First-principles data

| Crystal | System | Functional | Remark | Result |
|---|---|---|---|---|
| amorphous In-Ga-O with In:Ga = 1:5 | Ga atom (neighbours O at 1.84, 1.86, 1.88 and 1.97 Å; nearest metal Ga at 2.74 Å; 4.12 Å from the defect) at an O vacancy (charge +1; the missing O was bonded to 1 In and 2 Ga; nearest metals Ga at 1.8 Å, In at 2.0 Å, Ga at 2.5 Å, Ga at 3.4 Å and Ga at 3.5 Å) | LAK on r2SCAN geometries | a learned potential made the glass | net s spin on the atom (in its PAW sphere) 0.008 electrons; net p spin on the atom (in its PAW sphere) 0.006 electrons; net d spin on the atom (in its PAW sphere) 0.001 electrons |
| gaseous Si(GeH3)Cl2 | name: dichloro(germyl)silicon | ωB97M-V//ωB97X-D3(BJ) | not checked against measurements | adiabatic electron affinity 2.63 eV |